Crystal  Functional  d_min(adatom–Au) at the saddle point of the lowest-energy hopping path [angstrom]  Elevation above the unadsorbed surface's outermost atom at the activated state of the easiest hop [angstrom]  Atoms-in-molecules (AIM) charge at the saddle point of the minimum-barrier hop [e]  Absolute value of the Hirshfeld-projected spin moment on the adatom, easiest-hop TS [Bohr magnetons]
a single H adatom on Au(111)  r2SCAN+rVV10  1.80  1.03  -0.06  0.00